Simulation summary

We ran GGA-PBE on orthorhombic GaAl2P3 (space group Cmc21) (44% unlike-species pairs, Cmc21 ordering) and found that its average volume per atom is 20.9 Å3/atom.

When trigonal ordered Mg0.5Zn0.5O (space group P3m1) ((0001)-plane biaxial strain: -2%) is calculated with PET-OMat-S (machine-learned potential), the average volume per atom is 12.0 Å3/atom.